Relaxed structures from a DFT study of an O vacancy near the interface of amorphous Al2O3 on ZnO(11-20)

They can include metastable forms and reference structures, such as a clean host or a free molecule. Learned potentials proposed many of the starting structures, and made any amorphous part.

A periodic cell (Al50O138Zn64, charge +1, net moment 1 μB), relaxed in HSE06:
252
Lattice="11.2082 0 0 0 10.4233 0 0 0 24.4161" pbc="T T T"
Zn 7.568 2.711 0.305
O 3.907 7.171 0.515
O 9.575 1.65 0.582
Zn 3.819 5.146 0.642
O 1.856 4.622 0.742
O 7.542 4.605 0.728
Zn 9.681 10.134 0.651
O 3.785 2.083 0.822
Zn 1.84 2.609 0.772
Zn 1.925 7.928 0.823
O 2.035 9.82 0.81
Zn 3.776 0.08 0.925
Zn 9.307 5.236 0.916
O 9.509 7.263 0.862
Zn 7.722 8.023 0.947
O 6.746 1.986 2.146
Zn 6.805 0.033 2.322
Zn 10.335 2.485 2.251
O 4.732 4.62 2.286
Zn 6.634 5.196 2.277
O 6.677 7.197 2.33
Zn 4.824 7.812 2.279
O 4.918 9.797 2.308
O 1.034 1.962 2.377
Zn 4.907 2.65 2.381
O 10.395 4.485 2.35
O 10.458 9.738 2.388
Zn 1.098 10.404 2.388
Zn 1.02 5.188 2.482
O 1.135 7.145 2.454
Zn 10.493 7.775 2.479
Zn 7.613 2.58 3.849
O 9.475 1.934 3.92
O 3.923 1.953 3.925
O 7.574 4.554 3.916
O 3.926 7.187 3.906
Zn 2.04 2.557 3.979
O 2.026 4.535 4.003
Zn 9.453 5.124 3.997
Zn 3.876 5.206 3.965
O 9.484 7.109 4.011
Zn 7.624 7.774 3.99
O 2.072 9.784 3.993
O 7.635 9.756 3.957
Zn 3.942 10.394 3.967
Zn 9.497 10.381 3.987
Zn 2.062 7.812 4.051
O 6.713 1.942 5.501
Zn 10.435 2.539 5.545
O 1.102 1.928 5.581
Zn 4.847 2.572 5.566
O 10.432 4.519 5.584
O 4.814 4.551 5.56
Zn 1.086 5.157 5.632
Zn 6.691 5.159 5.561
O 1.108 7.137 5.627
O 6.705 7.138 5.597
Zn 4.847 7.774 5.572
Zn 10.44 7.754 5.618
O 10.446 9.735 5.586
O 4.854 9.75 5.564
Zn 1.101 10.373 5.606
Zn 6.717 10.386 5.586
Zn 7.659 2.534 7.138
O 3.919 1.927 7.168
O 9.525 1.901 7.17
Zn 2.048 2.548 7.198
O 2.035 4.525 7.226
O 7.642 4.513 7.151
Zn 9.513 5.128 7.229
Zn 3.899 5.158 7.205
O 3.917 7.137 7.184
O 9.516 7.109 7.222
Zn 7.652 7.749 7.222
O 2.045 9.734 7.202
O 7.659 9.725 7.172
Zn 9.524 10.344 7.233
Zn 3.909 10.368 7.181
Zn 2.047 7.757 7.252
O 1.138 1.914 8.825
O 6.746 1.896 8.768
Zn 4.888 2.547 8.774
Zn 10.465 2.504 8.791
O 4.84 4.526 8.814
O 10.455 4.483 8.833
Zn 6.712 5.141 8.766
Zn 10.471 7.73 8.826
Zn 4.864 7.757 8.805
O 4.861 9.733 8.771
O 10.459 9.707 8.847
Zn 6.736 10.336 8.806
Zn 1.107 10.354 8.825
Zn 1.109 5.124 8.867
O 1.133 7.107 8.875
O 6.731 7.118 8.857
O 7.66 4.484 10.331
O 9.557 1.816 10.405
O 3.989 1.939 10.399
Zn 7.703 2.506 10.367
Zn 2.122 2.555 10.403
O 3.965 7.112 10.427
O 9.56 7.06 10.427
O 2.058 9.701 10.394
O 7.686 9.667 10.373
Zn 3.907 10.374 10.369
O 2.045 4.537 10.487
Zn 3.924 5.132 10.454
Zn 9.535 5.069 10.488
Zn 2.099 7.736 10.466
Zn 7.693 7.702 10.473
Zn 9.559 10.243 10.539
O 4.918 9.733 11.925
O 1.259 1.788 12.036
O 6.8 1.836 12.047
Zn 10.58 2.37 11.965
Zn 6.805 5.087 12.018
Zn 4.898 2.514 12.076
O 10.536 4.341 12.068
O 4.902 4.531 12.109
Zn 10.467 7.613 12.085
Zn 4.886 7.739 12.064
Zn 1.198 10.216 12.121
Zn 6.808 10.226 12.075
Zn 1.157 5.116 12.225
O 6.745 7.075 12.248
O 1.226 7.169 12.241
O 10.526 9.6 12.187
O 8.03 4.126 13.115
O 9.228 6.504 13.201
O 8.086 9.275 13.184
O 2.65 9.43 13.23
O 3.689 1.606 13.343
O 9.331 1.525 13.414
Al 7.787 2.448 13.424
O 2.487 4.162 13.351
O 3.76 6.799 13.395
Al 2.13 2.414 13.519
Al 4.146 10.331 13.498
Al 9.676 4.823 13.629
Al 3.994 5.044 13.632
Al 7.879 7.575 13.58
Al 2.297 7.768 13.59
Al 9.621 9.951 13.88
O 0.232 5.531 14.338
O 0.651 2.843 14.369
O 5.532 10.009 14.448
O 11.128 0.271 14.599
O 6.833 2.006 14.82
Al 10.438 1.955 14.834
O 4.918 4.192 14.85
O 9.981 8.347 14.778
O 9.545 3.686 15.034
Al 11.159 7.058 15.142
O 1.379 8.114 15.104
Al 1.301 4.321 15.33
O 7.551 7.39 15.34
Al 6.803 0.273 15.363
O 8.566 10.34 15.529
O 2.79 5.563 15.624
Al 1.004 9.863 15.717
O 2.447 0.341 15.847
Al 6.165 3.237 15.926
O 2.464 3.066 16.022
O 6.842 4.9 16.242
Al 9.015 7.921 16.243
Al 3.809 4.157 16.28
O 4.983 7.71 16.314
Al 6.351 6.585 16.414
O 10.134 1.846 16.594
O 10.279 6.708 16.621
Al 9.928 3.599 16.755
O 0.292 4.413 16.834
Al 3.154 1.569 16.906
O 4.698 2.675 16.907
Al 3.415 6.75 16.932
O 6.334 0.107 17.039
Al 9.451 0.24 17.081
O 11.054 9.745 17.181
O 7.299 2.806 17.332
O 4.482 5.385 17.502
Al 4.981 9.146 17.552
O 1.692 6.756 17.684
O 8.738 8.8 17.734
O 3.986 0.134 17.943
Al 7.404 4.618 17.906
Al 0.128 5.895 17.951
O 7.181 6.583 18.025
O 9.175 4.45 18.143
Al 7.003 1.317 18.178
O 3.765 7.954 18.321
O 2.127 1.636 18.494
O 8.65 0.78 18.601
Al 10.997 9.026 18.82
Al 7.566 8.095 18.87
O 2.817 4.168 19.044
O 6.085 9.057 19.041
Al 4.511 4.612 19.1
O 10.662 7.292 19.121
Al 2.264 7.646 19.083
Al 2.739 0.124 19.154
Al 1.323 3.08 19.194
O 6.245 4.213 19.238
O 1.539 9.238 19.257
O 0.356 4.734 19.366
O 10.866 2.381 19.455
Al 9.952 3.947 19.73
O 6.231 1.508 19.852
Al 9.64 1.265 20.087
O 10.325 9.942 20.187
Al 5.57 10.279 20.219
O 8.611 2.789 20.316
Al 6.944 3.16 20.491
O 2.117 6.667 20.466
O 8.147 7.784 20.52
Al 9.773 6.956 20.624
O 3.811 10.301 20.619
Al 2.383 4.852 20.736
O 4.258 4.986 20.852
O 9.464 5.234 20.898
O 1.758 3.106 20.977
O 6.439 9.654 21.608
O 6.888 4.407 21.812
O 10.978 7.649 21.764
Al 10.827 9.92 21.938
O 1.329 0.168 22.009
O 10.042 1.133 21.982
Al 1.511 7.114 22.095
Al 1.618 1.953 22.226
Al 5.36 5.173 22.199
Al 7.231 7.948 22.169
Al 3.072 10.116 22.273
O 1.849 5.337 22.405
Al 8.657 4.938 22.49
O 5.593 6.961 22.517
O 2.825 8.289 22.476
O 3.29 1.533 22.728
O 8.485 6.779 22.798
O 8.791 3.313 23.151
Al 6.197 10.274 23.236
Al 10.079 2.214 23.375
Al 4.315 7.894 23.369
O 0.635 2.637 23.545
O 4.633 4.182 23.506
O 10.172 9.218 23.461
O 4.512 9.699 23.514
O 6.1 1.569 23.585
O 10.318 5.325 23.589
Al 10.193 7.356 23.555
Al 4.526 2.416 23.654
Al 0.852 5.181 23.804
O 7.138 8.9 23.783
O 0.85 7.039 23.912

A periodic cell (Al50O138Zn64), relaxed in HSE06:
252
Lattice="11.2082 0 0 0 10.4233 0 0 0 24.4161" pbc="T T T"
Zn 7.609 2.683 0.331
O 3.938 7.166 0.498
O 9.605 1.696 0.599
Zn 3.842 5.144 0.634
O 1.868 4.628 0.732
O 7.556 4.586 0.699
O 3.802 2.071 0.82
Zn 1.867 2.615 0.769
Zn 1.95 7.919 0.807
O 2.085 9.807 0.806
Zn 9.37 10.161 0.77
Zn 3.824 0.064 0.944
Zn 9.298 5.264 0.941
O 9.49 7.251 0.865
Zn 7.76 8.245 1.045
O 6.778 1.981 2.156
Zn 6.663 5.211 2.248
Zn 7.009 10.415 2.175
Zn 10.365 2.49 2.262
O 4.756 4.608 2.272
O 6.711 7.185 2.343
Zn 4.882 7.833 2.266
O 4.996 9.812 2.304
O 1.068 1.974 2.377
Zn 4.949 2.63 2.372
O 10.412 4.494 2.356
O 1.145 7.154 2.444
O 10.503 9.763 2.407
Zn 1.116 10.406 2.356
Zn 1.034 5.199 2.475
Zn 10.497 7.811 2.451
Zn 7.632 2.567 3.845
O 9.504 1.943 3.938
O 3.95 1.96 3.928
O 7.596 4.55 3.907
Zn 3.903 5.214 3.939
O 3.948 7.196 3.891
Zn 4.004 10.394 3.938
Zn 2.069 2.559 3.977
O 2.049 4.542 3.997
Zn 9.469 5.139 3.993
O 9.509 7.121 4.01
Zn 2.083 7.831 4.026
Zn 7.643 7.803 3.98
O 2.116 9.802 3.985
O 7.662 9.777 4.001
Zn 9.523 10.378 3.988
O 6.73 1.96 5.521
Zn 6.713 5.165 5.539
O 1.129 1.941 5.594
Zn 10.459 2.547 5.551
Zn 4.864 2.581 5.562
O 10.453 4.53 5.588
O 4.832 4.563 5.552
Zn 1.109 5.167 5.618
O 1.134 7.149 5.618
O 6.723 7.143 5.6
Zn 4.865 7.78 5.554
Zn 10.462 7.766 5.604
O 10.481 9.746 5.608
O 4.87 9.756 5.574
Zn 1.136 10.382 5.587
Zn 6.735 10.4 5.582
Zn 7.68 2.545 7.142
O 7.66 4.525 7.148
O 3.936 1.937 7.175
O 9.548 1.913 7.19
Zn 2.063 2.554 7.216
O 2.05 4.534 7.228
Zn 9.531 5.14 7.222
Zn 3.914 5.167 7.186
O 3.932 7.146 7.181
O 9.534 7.121 7.222
Zn 2.061 7.768 7.242
Zn 7.667 7.761 7.211
O 2.059 9.746 7.212
O 7.675 9.737 7.19
Zn 3.924 10.377 7.175
Zn 9.541 10.352 7.233
O 6.763 1.908 8.78
Zn 10.485 2.511 8.81
Zn 4.9 2.551 8.777
O 4.852 4.533 8.806
O 10.466 4.492 8.838
Zn 6.724 5.149 8.753
Zn 10.481 7.742 8.824
Zn 4.873 7.765 8.798
O 4.87 9.74 8.78
Zn 6.746 10.347 8.806
Zn 1.119 10.366 8.826
O 1.16 1.927 8.86
Zn 1.122 5.127 8.862
O 1.144 7.113 8.874
O 6.74 7.126 8.857
O 10.47 9.719 8.865
O 7.669 4.49 10.327
O 9.59 1.831 10.442
O 3.994 1.936 10.401
Zn 7.73 2.51 10.372
Zn 3.92 5.137 10.426
O 3.963 7.118 10.427
O 9.564 7.067 10.429
O 2.053 9.711 10.412
O 7.7 9.677 10.38
Zn 3.906 10.373 10.369
Zn 2.122 2.54 10.475
O 2.048 4.532 10.491
Zn 9.544 5.074 10.485
Zn 2.095 7.746 10.467
Zn 7.7 7.712 10.465
Zn 9.576 10.257 10.552
O 4.922 9.736 11.933
O 6.797 1.839 12.041
Zn 10.628 2.376 12.013
Zn 6.804 5.089 11.999
O 1.302 1.792 12.134
Zn 4.888 2.496 12.074
O 10.524 4.354 12.078
O 4.899 4.521 12.084
Zn 10.461 7.614 12.089
Zn 4.873 7.743 12.065
Zn 1.198 10.238 12.145
Zn 6.812 10.231 12.064
Zn 1.155 5.098 12.214
O 6.731 7.073 12.243
O 1.218 7.159 12.241
O 10.52 9.599 12.216
O 8.012 4.133 13.121
O 9.215 6.514 13.212
O 8.065 9.27 13.195
O 2.657 9.413 13.226
O 9.302 1.534 13.421
O 3.719 1.609 13.38
Al 7.764 2.455 13.423
O 2.466 4.176 13.378
O 3.747 6.787 13.404
Al 4.145 10.325 13.506
Al 9.658 4.828 13.639
Al 3.998 5.032 13.583
Al 7.852 7.57 13.583
Al 2.282 7.76 13.589
Al 2.167 2.411 13.722
Al 9.588 9.95 13.9
O 0.198 5.551 14.349
O 0.568 2.88 14.352
O 5.512 9.988 14.476
O 11.086 0.275 14.617
O 6.788 2.013 14.81
Al 10.39 1.96 14.844
O 4.907 4.228 14.843
O 9.939 8.35 14.828
O 9.504 3.708 15.064
O 1.35 8.119 15.098
Al 11.13 7.07 15.159
Al 1.264 4.35 15.298
O 7.51 7.36 15.337
Al 6.778 0.283 15.372
O 8.539 10.381 15.525
O 2.725 5.553 15.684
Al 0.965 9.858 15.717
O 2.4 0.364 15.761
O 2.493 3.005 15.791
Al 6.142 3.238 15.931
Al 3.774 4.16 16.244
O 6.834 4.884 16.244
O 4.946 7.704 16.314
Al 8.967 7.853 16.268
Al 6.299 6.556 16.416
O 10.121 1.843 16.605
O 10.262 6.674 16.638
Al 9.939 3.596 16.769
Al 3.142 1.538 16.853
O 4.644 2.689 16.9
O 0.322 4.387 16.852
O 6.308 0.115 17.048
Al 3.389 6.742 16.959
Al 9.436 0.223 17.08
O 11.045 9.737 17.201
O 7.267 2.79 17.333
O 4.489 5.38 17.479
Al 4.966 9.135 17.553
O 1.667 6.787 17.706
O 8.7 8.795 17.712
O 3.921 0.1 17.864
Al 7.398 4.603 17.904
Al 0.121 5.897 17.98
O 7.168 6.582 18.006
O 9.169 4.443 18.145
Al 7.005 1.303 18.191
O 3.77 7.933 18.348
O 2.113 1.64 18.429
O 8.647 0.762 18.605
Al 7.543 8.091 18.865
Al 10.992 9.018 18.85
O 2.786 4.168 18.977
O 6.067 9.068 19.041
Al 2.733 0.138 19.137
Al 4.492 4.577 19.072
O 10.63 7.287 19.149
Al 2.264 7.659 19.109
Al 1.306 3.071 19.163
O 6.234 4.204 19.229
O 1.538 9.25 19.264
O 10.854 2.375 19.429
O 0.353 4.728 19.38
Al 9.942 3.939 19.738
O 6.218 1.506 19.848
Al 9.644 1.255 20.098
O 10.313 9.936 20.204
Al 5.583 10.279 20.25
O 8.602 2.775 20.295
Al 6.939 3.155 20.494
O 2.103 6.659 20.468
O 8.108 7.762 20.502
O 3.809 10.31 20.593
Al 2.343 4.838 20.71
Al 9.738 6.959 20.68
O 4.219 4.915 20.821
O 1.764 3.072 20.934
O 9.466 5.218 20.903
O 6.477 9.667 21.613
O 6.875 4.392 21.801
O 10.978 7.693 21.777
O 1.327 0.156 22.017
O 10.07 1.147 21.974
Al 10.809 9.906 21.98
Al 1.507 7.109 22.109
Al 1.62 1.946 22.218
Al 5.327 5.129 22.165
Al 7.186 7.882 22.159
Al 3.069 10.106 22.274
O 1.807 5.315 22.38
O 5.545 6.907 22.414
Al 8.681 4.922 22.516
O 2.842 8.268 22.467
O 3.292 1.536 22.709
O 8.526 6.781 22.737
O 8.786 3.277 23.112
Al 6.2 10.223 23.266
Al 10.095 2.212 23.385
Al 4.367 7.894 23.358
O 0.653 2.66 23.531
O 4.622 4.157 23.489
O 10.111 9.257 23.505
O 4.486 9.714 23.482
O 6.109 1.53 23.589
Al 4.54 2.388 23.65
O 10.304 5.3 23.597
Al 10.176 7.404 23.585
Al 0.836 5.16 23.8
O 6.904 8.693 23.77
O 0.842 7.03 23.91
